DFT results

crystal  symmetry  case  method  remark  formation energy [eV]
MoFeIr<sub>6</sub>  P4/mmm, No. 123  neutral Mo-site vacancy, 32-atom cell, from the pure elements  DFT (r2SCAN)  not the ground state  3.32
H6Cu3NiO6Cl2  R-3m  neutral O interstitial, 36-atom cell, from the pure elements  DFT (LDA)  doubtful: it includes the strain energy of another functional's geometry  0.09
ordered Si<sub>0.5</sub>Ge<sub>0.3</sub>Sn<sub>0.2</sub>  Imm2, No. 44  neutral Si-site vacancy (site 1 of 5), 30-atom cell, from the pure elements  DFT (r2SCAN)  -  1.91
GeSi7C7Sn  Cm  neutral C vacancy (site 5 of 7), 48-atom cell, from the pure elements  PET-OMAD-S (machine-learned potential)  -  2.16
HgZn<sub>5</sub>Te<sub>6</sub>  R3, No. 146  neutral Zn antisite on the Te site (site 2 of 4), 24-atom cell, from the pure elements  DFT (r2SCAN)  -  4.00
Zr2CoSi  Pmc21  neutral Zr vacancy (next to 4 Co and 3 Si), 32-atom cell, from the pure elements  SevenNet-l3i5 (machine-learned potential)  -  3.72
Cd<sub>2</sub>HfSnO<sub>6</sub>  R3, No. 146  neutral O-site vacancy (site 2 of 2), 30-atom cell, from the pure elements  hybrid DFT (HSE06)  doubtful: it includes the strain energy of another functional's geometry  4.11
ordered PbS<sub>0.125</sub>Se<sub>0.75</sub>Te<sub>0.125</sub>  Cmmm, No. 65  neutral Te antisite on the Pb site (next to 6 Se), 32-atom cell, from the pure elements  DFT (LDA)  doubtful: it includes the strain energy of another functional's geometry  1.97
Ba<sub>7</sub>BiSb<sub>2</sub>O<sub>2</sub>  I4/mmm, No. 139  neutral Sb-site vacancy, 24-atom cell, from the pure elements  r2SCAN+D3(BJ)  -  4.48
KCuS  P63/mmc  neutral S vacancy, 24-atom cell, from the pure elements  SevenNet-l3i5+D3(BJ) (machine-learned potential)  -  3.97
Y<sub>8</sub>IrZn<sub>2</sub>  P-1, No. 2  neutral native Ir interstitial, 33-atom cell, from the pure elements  r2SCAN+D3(BJ)-ATM  doubtful: it includes the strain energy of another functional's geometry  -1.47
BaZrSiO5  C2/c  neutral H interstitial, 32-atom cell, from the pure elements  TM  doubtful: it includes the strain energy of another functional's geometry  2.34
Ni2PbPtO6  R3  neutral Li interstitial, 40-atom cell, from the pure elements  DFT (LDA)  doubtful: it includes the strain energy of another functional's geometry  -2.66
chalcopyrite CuTlS2  I-42d  neutral S vacancy, 32-atom cell, from the pure elements  hybrid DFT (HSE06)  doubtful: it includes the strain energy of another functional's geometry  1.14
MoIrCo<sub>2</sub>  P4/mmm, No. 123  neutral Ir antisite on the Mo site, 32-atom cell, from the pure elements  DFT (PBEsol)  -  1.02
Ba<sub>3</sub>Sr<sub>2</sub>Al<sub>5</sub>Sn  P-6m2, No. 187  neutral Ba antisite on the Sr site, 33-atom cell, from the pure elements  r2SCAN+SOC  doubtful: it includes the strain energy of another functional's geometry  -0.06
CsSn<sub>2</sub>Br<sub>5</sub>  Fmmm, No. 69  neutral Br-site vacancy (4-fold site), 32-atom cell, from the pure elements  r2SCAN+D3(BJ)-ATM  doubtful: it includes the strain energy of another functional's geometry  3.47
Li<sub>2</sub>MgGeS<sub>4</sub>  I-4, No. 82  neutral S antisite on the Ge site, 32-atom cell, from the pure elements  DFT (PBEsol)  -  3.52
ordered TiMoS<sub>2.5</sub>Se<sub>1.5</sub>  P3m1, No. 156  neutral S-site vacancy (site 4 of 5), 36-atom cell, from the pure elements  HSE06+D3(BJ)  doubtful: it includes the strain energy of another functional's geometry  4.11
ordered Ba<sub>0.5</sub>Ca<sub>0.5</sub>N<sub>2</sub>  C2, No. 5  neutral Ca-site vacancy, 24-atom cell, from the pure elements  hybrid DFT (HSE06)  doubtful: it includes the strain energy of another functional's geometry  2.35
In5Ga3As5Sb3  Cm  neutral In interstitial, 48-atom cell, from the pure elements  SCAN+rVV10  doubtful: it includes the strain energy of another functional's geometry  1.82
Y<sub>8</sub>Ge<sub>3</sub>SbTe<sub>4</sub>  R-3m, No. 166  neutral Te antisite on the Ge site, 32-atom cell, from the pure elements  DFT (LDA)  doubtful: it includes the strain energy of another functional's geometry  -1.25
Au<sub>5</sub>Ag<sub>3</sub>In<sub>6</sub>Sn<sub>2</sub>  Pmm2, No. 25  neutral Au antisite on the In site (site 4 of 4), 32-atom cell, from the pure elements  DFT (r2SCAN)  -  0.62
Mg2Ni3As  R-3m  neutral Ni vacancy, 24-atom cell, from the pure elements  DFT (PBEsol)  -  1.20
Ge₃SSeTe  P1  neutral tellurium vacancy defect (VTe) (site 2 of 2), vs. pure elements, 36 atoms/cell  DFT (PBEsol)  -  1.83
ordered W<sub>0.25</sub>Mo<sub>0.75</sub>S<sub>1.5</sub>Te<sub>0.5</sub>  P-6m2, No. 187  neutral native Mo interstitial, 36-atom cell, from the pure elements  DFT (LDA)  doubtful: it includes the strain energy of another functional's geometry  2.31
Zr8Ga4CN3  P-3m1  neutral Ga vacancy (site 2 of 2), 48-atom cell, from the pure elements  PET-OMat-S (machine-learned potential)  -  2.22
Cd<sub>4</sub>Hg<sub>3</sub>S<sub>6</sub>Se  R3m, No. 160  neutral S-site vacancy (site 1 of 6), 42-atom cell, from the pure elements  BLYP  doubtful: it includes the strain energy of another functional's geometry  1.85
Ba<sub>2</sub>Zn<sub>3</sub>Ga<sub>4</sub>Sn  P-4m2, No. 115  neutral native Ba interstitial, 30-atom cell, from the pure elements  optB88-vdW  doubtful: it includes the strain energy of another functional's geometry  2.76
Rb<sub>2</sub>CdZn<sub>2</sub>O<sub>4</sub>  C2/m, No. 12  neutral H at an interstitial site, 36-atom cell, from the pure elements  DFT (LDA)  doubtful: it includes the strain energy of another functional's geometry  0.16
Sc<sub>2</sub>HfIn<sub>3</sub>  P4/mmm, No. 123  neutral Sc-site vacancy, 24-atom cell, from the pure elements  hybrid DFT (HSE06)  doubtful: it includes the strain energy of another functional's geometry  1.13
Pt<sub>5</sub>AgZn<sub>6</sub>  Cmmm, No. 65  neutral Pt-site vacancy (site 2 of 3), 36-atom cell, from the pure elements  BEEF-vdW  doubtful: it includes the strain energy of another functional's geometry  1.09